{"formula": "transition state of the gas-phase protolysis Cu(dmap)2 + CH3CH(CH3)OH → Cu(CH3CH(CH3)O)(dmap) + Hdmap", "case": "doublet path; Hdmap: 1-dimethylamino-2-propanol, dmap: 1-dimethylamino-2-propoxide", "xc": "ωB97X-D3(BJ)", "Cu-N distance (breaking bond) [Å]": 2.05, "Cu-N Mayer bond order (breaking bond)": 0.78, "H-O distance (breaking bond) [Å]": 1.32, "H-O Mayer bond order (breaking bond)": 0.36, "Cu-O distance (forming bond) [Å]": 2.16, "Cu-O Mayer bond order (forming bond)": 0.34}
{"formula": "4H-SiC", "case": "S_C–P_Si complex, 4H polytype, charge +1, Cs symmetry", "xc": "r²SCAN", "mean distance from P to 3 C neighbours (for the defect's P) [Å]": 1.807, "net spin moment [μB]": 0}
{"formula": "near-interface N_Si in SiO₂/4H-SiC (polar faces)", "case": "0.6 Å into the 4H-SiC from interface 2, the C face, (000-1), of 4H-SiC against SiO2, at a site bonded to 4 C, Fermi level at the VBM of 4H-SiC, against N2 molecules and Si", "xc": "HISS", "remark": "one site in one model; includes a wider rearrangement of the stack; its depth differs with its charge; not checked against measurements", "formation energy (charge +2) [eV]": 1.21}
{"formula": "Ge(110) surface with each topmost Ge atom bonded to one H atom", "case": "etch step (*Ge)(*GeH)GeF2 + H2O(g) → (*Ge)GeF2(OH) + *GeH2 (H2O breaking the Ge-Ge chain bond; once the site has reacted with 1 HF), 1.36 nm² cell", "xc": "HSE06-D3(BJ)//r2SCAN+rVV10", "remark": "r2SCAN+rVV10 missed its lab check on barriers", "activation barrier (from the adsorbed state) [eV]": 1.64, "transition-state energy (relative to the separated reactants) [eV]": 1.37, "reverse barrier [eV]": 0.91}
{"formula": "diamond (C)", "case": "Hᵢ–S_C complex, charge 0, spin 1/2, about Cs symmetry, nucleus: C with 4 C at 1.52 to 1.57 Å, 2.48 Å from the atom with the most spin, mean of 2 alike", "xc": "DD-PBE0 on HSE06 geometries", "isotropic ¹³C hyperfine coupling a [MHz]": 62.7, "axial ¹³C hyperfine coupling b (A∥ = a + 2b) [MHz]": 1.07, "net spin on the atom (in its Voronoi cell) [electrons]": 0.027}
{"formula": "B1 MgO", "case": "vacancy-assisted diffusion of substitutional C on O sites, path: the lowest for long-range travel, charge -2", "xc": "r²SCAN", "remark": "a rival form or path lies close; not checked against measurements", "migration barrier at a hydrostatic volume change of -1.5% [eV]": 4.829, "migration barrier at a hydrostatic volume change of +1.5% [eV]": 4.571, "migration barrier at -2% biaxial strain in the (001) plane in the most favourable orientation [eV]": 4.806, "migration barrier at +2% biaxial strain in the (001) plane in the most favourable orientation [eV]": 4.292, "migration barrier at -1% strain under uniaxial stress along [110] in the most favourable orientation [eV]": 4.687, "migration barrier at +1% strain under uniaxial stress along [110] in the most favourable orientation [eV]": 4.480}
{"formula": "interstitial oxygen close to the interface between Al₂SiO₅ and GaN(0001)", "case": "1.3 Å into the GaN from interface 2, the N face, (000-1), of GaN against Al2SiO5, bonded to 4 Ga at charge +2, bonded to 3 Ga at charge -2, Fermi level at the VBM of GaN, against O2 molecules", "xc": "HSE06", "remark": "one site in one model; includes a wider rearrangement of the stack; not checked against measurements", "formation energy (charge -1) [eV]": 3.55, "formation energy (charge -2) [eV]": 5.95}
{"formula": "a single Ga adatom on bare TiN(100)", "xc": "r2SCAN+rVV10", "distance to the nearest N atom (at the easiest hop's saddle) [Å]": 2.46, "height above the clean surface's outermost atom (at the easiest hop's saddle) [Å]": 1.97, "Bader charge (at the easiest hop's saddle) [e]": 0.00, "magnitude of its Hirshfeld spin moment (at the easiest hop's saddle) [μB]": 0.00}
{"formula": "gas-phase RuCl₂(CO)₂·N₂O reactant complex for oxygen transfer giving RuOCl₂(CO)₂ + N₂", "case": "singlet", "xc": "r2SCAN-D4//ωB97X-D3(BJ)", "remark": "not checked against measurements", "enthalpy at 298 K relative to the separated reactants [kJ/mol]": -37.7}
{"formula": "amorphous Ga-Zn oxide (Ga:Zn = 5:1)", "case": "O atom (bonded to 1 Ga and 2 Zn; 3.15 Å from the defect) at interstitial H (charge +1; as a hydroxyl; nearest metals Ga at 2.4 Å, Ga at 2.4 Å, Ga at 2.5 Å, Ga at 2.9 Å and Zn at 3.1 Å)", "xc": "r²SCAN", "remark": "such values missed their lab check; a learned potential made the glass", "quadrupole coupling C_Q of ¹⁷O [MHz]": 4.90, "field-gradient asymmetry η": 0.65}
{"formula": "β-Si₃N₄(101̄0) (4.5 NH₂/nm², 4.5 NH/nm²)", "case": "C atom (bonded to 3 H and Al; C-Al 1.98 Å) of intact adsorbed AlMe2Cl, coverage 0.76 per nm²", "xc": "HSE06 ΔSCF on r2SCAN+rVV10 geometries", "remark": "its lab check passed, but had no case like this", "core-level C 1s binding energy (from the vacuum level of the adsorbate-free surface, calibrated to one measured line) [eV]": 287.80}
{"formula": "antipolar Pbca phase of Hf₀.₅Zr₀.₅O₂ with Ca substituted on 6.25% of the cation sites and 3.12% of the O sites vacant for charge compensation", "case": "clamped to the polar phase's (001) plane at -2% biaxial strain, in its own lowest orientation, one quasi-random Hf15Zr15Ca2O62 cell", "xc": "r²SCAN", "remark": "not checked against measurements", "shortest edge of the pseudocubic cell [Å]": 4.955, "middle edge of the pseudocubic cell [Å]": 5.167, "longest edge of the pseudocubic cell [Å]": 5.281}
{"formula": "the reaction CH3C* → CH3* + C* on Mo/Si-terminated tetragonal MoSi2(110)", "xc": "rev-vdW-DF2", "remark": "not checked against measurements", "reaction energy (each species adsorbed separately) [eV]": 0.87}
{"formula": "bare Pt(111)", "case": "W atom (in C4O4W; bonded to 4 C, and to 4 Pt of the surface) of the adsorbed product of the step W(CO)5* → W(CO)4* + CO* (earlier: W(CO)6 dissociates at its bond to CO), coverage 0.94 per nm²", "xc": "r2SCAN on r2SCAN+rVV10 geometries", "remark": "the program warned about the relaxation's electronic state; the product may have lower forms", "Bader charge of W (ground state) [e]": 1.57, "Bader charge of W (with the core hole, counting its charge) [e]": 1.19, "adsorbate's gain of Bader electrons with the core hole (which overstates the charge transfer)": 1.02}
{"formula": "clean titanium (0001) surface", "case": "ordered monolayer of the amine C4H11N (R-NH2 → RNH2*, R = butyl), 4.49 molecules per nm², 1 per cell", "xc": "optB88-vdW on rev-vdW-DF2 geometries", "remark": "not checked against measurements; r2SCAN+rVV10's magnetism here may be an artefact; noisy by about 0.05 eV", "work function of the uncoated surface [eV]": 4.58}
{"formula": "wurtzite ZnO", "sg": "P63mc", "case": "Ag on Zn's site, charge -1, no free-carrier scattering, 1e20 defects/cm³", "xc": "PBEsol (partly with r2SCAN force constants) + T-matrix and Boltzmann transport", "remark": "the same calculation in r2SCAN missed its lab check on dopants that give free carriers; the defect's scattering is probably a little low; rough, as an atom is too loosely held to be harmonic", "lattice thermal conductivity at 300 K (perpendicular to c) [W/(m K)]": 23.2, "lattice thermal conductivity at 300 K (along c) [W/(m K)]": 28.6}